DFT results

Q: What does hybrid DFT (HSE06) give for LaYSb in P4/nmm, #129?
A: The cell volume per atom is 31.2 A^3/atom.

Q: What does DFT (r2SCAN) give for Ba2SrTiSn2O9 in P-3m1 (remark: doubtful: two programs disagree under PBEsol)?
A: The static relative permittivity is 35.9.

Q: What does DFT (r2SCAN) give for Sc2ZnAl in Pmma?
A: The intrinsic resistivity at 300 K is 31.7 μΩ-cm.

Q: What does rMS-RPBEl give for Cd2Be2SSe3 in P3m1, #156?
A: The cell volume per atom is 22.4 A^3/atom.

Q: What does DFT (PBEsol) give for Au3C in R-3m, #166?
A: The B_0 is 132 GPa.

Task: estimate the r2SCAN+rVV10+SOC result for Tl3InP2Bi2 in C2, #5.
Answer: E_f 0.12 eV/atom

Task: estimate the hybrid DFT (HSE06) result for ZrTiSi in I4/mmm (+2.4% biaxial strain in the (001) plane).
Answer: theoretical E_g 0.00 eV

Task: estimate the DFT (r2SCAN) result for CsAuCl6 in R-3, #148.
Answer: cell volume per atom 29.3 A^3/atom